First-principles data

Q: What does r2SCAN+rVV10 give for an isolated slab with 8 metal-atom layers built from bulk ferroelectric Pca21 HfO₂ in the (101) orientation (polar axis c, with 2 × (OH⁻ added on the positive face and H⁺ added on the negative face) per 36 Å² cell) (remark: not checked against measurements)?
A: The avg. O bond length (O CN = 2, positive polar face) is 2.09 angstrom, the ⟨q_Bader⟩ of O_2c at the positive polar surface is -1.34 e, the avg. O bond length (O CN = 3, positive polar face) is 2.12 angstrom, the ⟨q_Bader⟩ of O_3c at the positive polar surface is -1.31 e, the mean distance from OH to its 2 neighboring cations at the surface with positive polarization charge is 2.21 angstrom and the mean Bader charge on OH bonded to 2 cations at the positive polar face is -0.71 e.

Q: What does r2SCAN+rVV10 give for an unsupported 8-cation-layer Hf₀.₅Zr₀.₅O₂ (110) slab cleaved from the monoclinic P21/c phase (Hf and Zr in alternate planes, bare) (remark: not checked against measurements)?
A: The average bond length of 2-fold coordinated O at the surface with the higher vacuum level is 1.98 angstrom, the Bader charge averaged over O atoms bound to 2 cations on the face of higher vacuum level is -1.25 e, the average bond length of 3-fold coordinated O at the surface with the higher vacuum level is 2.11 angstrom and the Bader charge averaged over O atoms bound to 3 cations on the face of higher vacuum level is -1.31 e.

Task: estimate the r2SCAN+rVV10 result for a free-standing (001) film of 6 cation layers cut from tetragonal (P42/nmc) ZrO2 (indexed on a 3.6 × 3.6 × 5.2 Å cell, with 2 H2O taken up on each face per 26 Å² cell) (remark: not checked against measurements; the film left that phase as it relaxed, and what it became depends on the search).
Answer: average bond length of 2-fold coordinated surface O 2.03 angstrom, average Bader charge of 2-fold coordinated surface O -1.27 e, average bond length of 3-fold coordinated surface O 2.09 angstrom, average Bader charge of 3-fold coordinated surface O -1.31 e, mean bond distance from surface OH to its 2 neighbouring cations 2.19 angstrom and Bader group charge averaged over surface OH species with 2-fold cation coordination -0.70 e